{"formula": "wurtzite aluminum nitride", "case": "point defect Li_Al, charge 0, spin 1, about Cs symmetry, nucleus: N with 4 Al at 1.89 Å, 2.9 Å from the atom with the most spin, mean of 5 alike", "xc": "PBEsol on HSE06 geometries", "isotropic hyperfine parameter A_iso of ¹⁴N [MHz]": 0.98, "¹⁴N anisotropic hyperfine constant b (A∥ = a + 2b) [MHz]": 1.42, "¹⁴N NQCC [MHz]": 0.25, "spin density integrated over the atom's Voronoi cell [electrons]": 0.053}
{"formula": "hexagonal boron nitride", "case": "Si_B-Si_B pair, at the measured lattice, charge +1, spin 1/2, about C1 symmetry, nucleus: N with 3 B at 1.44 to 1.45 Å, 3.77 Å from the atom with the most spin", "xc": "PBEsol on HSE06 geometries", "isotropic hyperfine parameter A_iso of ¹⁴N [MHz]": 2.09, "¹⁴N anisotropic hyperfine constant b (A∥ = a + 2b) [MHz]": 0.36, "¹⁴N NQCC [MHz]": 0.21, "spin density integrated over the atom's Voronoi cell [electrons]": 0.010}